Computed values

Compound; Symmetry; Functional; Result
NbNi2Si2; I4/mmm; GGA-PBEsol; energy of formation -0.7 eV per atom
CrPb3SeTe3; R3m; SevenNet-l3i5 (machine-learned potential); "elastic constant C44 30.79 GPa; Poisson's ratio (Hill average) 0.296; longitudinal speed of sound in a polycrystal 2.934 km/s; transverse speed of sound in a polycrystal 1.581 km/s; elastic Debye temperature 167.6 K"
Hf1 Lu1 O6 Ta1; P4_2nm, No. 102; TM; mean electron mass 1.56 electron masses
C1 Ge13; I-4m2, No. 119; LDA; energy of formation 0.2 eV per atom